* monoclinic lithium vanadium nitride (Li5V2N5) in C2/m, No. 12: r²SCAN energy separation between the two highest valence bands 0.17 eV
* cubic potassium cerium uranium oxide (K2CeUO6) in Fm-3m, No. 225: r²SCAN energy separation between the two highest valence bands 0.00 eV
* AcBiO4 in I41/a: r²SCAN energy separation between the two highest valence bands 0.00 eV
* orthorhombic strontium dysprosium oxide (SrDy2O4) in Pnma, No. 62: r²SCAN energy separation between the two highest valence bands 0.00 eV
* (H3O)Cl·H2O in P21/c: r2SCAN+rVV10 energy separation between the two highest valence bands 0.00 eV
* triclinic C18H20N2O4S2 in P-1, No. 2: r2SCAN+rVV10 energy separation between the two highest valence bands 0.23 eV
* tetragonal AsCaNSr2 in P4/mmm, No. 123: r2SCAN+rVV10 energy separation between the two highest valence bands 0.00 eV
* monoclinic tin tantalum oxide (SnTa2O6) in C2/c, No. 15: r²SCAN energy separation between the two highest valence bands 0.98 eV